{"formula": "Ba1 Bi2 Tc10 Ti12", "sg": "P4/mmm, tetragonal", "case": "rich: Ba", "xc": "r²SCAN", "E_surf for the lowest-energy termination of the most easily formed face in the Ba-rich limit [J m-2]": 0.62}